Computed values

crystal & space group & case & functional & remark & result \\
\hline
In$_{4}$Al$_{4}$As$_{5}$Sb$_{3}$ & Cm, No. 8 & neutral V$_{Sb}$ (next to 1 Al and 3 In), 32-atom cell & DFT-HSE06 & - & computed HOMO-LUMO gap 0.000 eV \\
AgHg$_{2}$InSe$_{4}$ & I$\bar{4}$2m, No. 121 & neutral H$_{i}$, 32-atom cell & DFT-r2SCAN & - & computed HOMO-LUMO gap 0.000 eV \\
YSc$_{4}$In$_{3}$N$_{8}$ & C2/m, No. 12 & C$_{N}$ (next to 2 In, 2 Sc and 2 Y), 1 in 16 & HISS & - & computed HOMO-LUMO gap 1.334 eV; net spin magnetic moment per cell 1 μ_B; maximum local spin moment 0.605 μ_B \\
LiInI4O12 & - & Ti substituting for I (site 2 of 2) in a sheet, 1 in 8 & DFT-HSE06 & - & computed HOMO-LUMO gap 3.191 eV; net spin magnetic moment per cell 1 μ_B; maximum local spin moment 0.816 μ_B \\
Zn$_{2}$Sn$_{2}$PSb$_{3}$ & C2, No. 5 & - & SOGGA & - & computed HOMO-LUMO gap 0.028 eV \\
Mg$_{3}$Pb$_{3}$S$_{4}$Se$_{2}$ & C2, No. 5 & neutral V$_{Mg}$ (next to 2 S and 2 Se), 36-atom cell & r2SCAN50 & - & computed HOMO-LUMO gap 1.942 eV \\
yttrium orthoaluminate & Pnma, No. 62 & Mo$_{Al}$, 1 in 8 & DFT-r2SCAN & - & computed HOMO-LUMO gap 2.177 eV \\
NaSr$_{2}$RuO$_{6}$ & P2$_{1}$/c, No. 14 & neutral Na$_{Ru}$, 40-atom cell & B3LYP & - & computed HOMO-LUMO gap 0.099 eV; net spin magnetic moment per cell 3 μ_B; maximum local spin moment 0.761 μ_B \\
AgCd$_{2}$TlS$_{4}$ & I$\bar{4}$2m, No. 121 & Te$_{S}$, 1 in 16 & DFT-HSE06 & - & computed HOMO-LUMO gap 1.060 eV \\
YAgOSe & R$\bar{3}$m, No. 166 & Br$_{Se}$, 1 in 8 & WC & - & computed HOMO-LUMO gap 0.000 eV \\
monoclinic Ga2S3 & Cc & Cd substituting for Ga (site 2 of 2), 1 in 12 & DFT-HSE06 & - & computed HOMO-LUMO gap 0.000 eV \\
Pb$_{7}$S$_{5}$SeTe & Imm2, No. 44 & - & DFT-PBEsol & - & computed HOMO-LUMO gap 0.021 eV \\
In$_{7}$GaTe$_{8}$ & C2, No. 5 & - & DFT-HSE06 & - & computed HOMO-LUMO gap 0.000 eV \\
Sn6S2SeTe3 & C2/m & - & DFT-HSE06 & - & computed HOMO-LUMO gap 0.000 eV \\
In$_{3}$AlAsSb$_{3}$ & Amm2, No. 38 & Zn$_{Al}$, 1 in 4 & DFT-PBEsol & - & computed HOMO-LUMO gap 0.000 eV \\
monocalcium aluminate & P2$_{1}$/m, No. 11 & H$_{O}$ (site 3 of 4), 12.5% H & DD-RSH-CAM & doubtful & computed HOMO-LUMO gap 1.228 eV \\